compound, symmetry, case, functional, result
HfSn2S5Se, Cm, -, GW (G0W0 from PBE), computed bandgap 1.3 eV
TiNbMoAl, P4mm, under +3.6% shear between [001] and [110], LDA, density of states within about 0.2 eV of the Fermi energy 0.472 states/eV per atom; mean magnitude of the group velocity on the Fermi surface 3.042 10⁵ m/s; E_strain 5.202 meV per atom; shear component of the stress tensor 2.875 GPa